| Compound | Symmetry | Case | Functional | Remark | Result |
|---|---|---|---|---|---|
| diamond cubic Si | Fd-3m | interstitial C next to interstitial F, charge 0, spin 1/2, about Cs symmetry, nucleus: Si with 4 Si at 2.30 to 2.37 Å, 3.4 Å from the atom with the most spin, mean of 2 alike | HSE06 hybrid DFT | sensitive to the k-mesh | net unpaired spin inside the atomic Voronoi polyhedron 0.045 electrons; s-orbital spin population in the atom's PAW sphere 0.005 electrons; local p-channel spin population (PAW-sphere projection) 0.019 electrons; d-orbital spin population in the atom's PAW sphere 0.001 electrons |
| 4H-carborundum | - | Co substitutional on Si, 4H polytype, charge -1, spin 2, on the hexagonal site of Si, about Cs symmetry, nucleus: C with 3 Si at 1.84 to 1.86 Å and 1 Co at 1.98 Å, 1.98 Å from the atom with the most spin, mean of 3 alike | r2SCAN on HSE06 geometries | the ground state is unsure | net unpaired spin inside the atomic Voronoi polyhedron 0.201 electrons |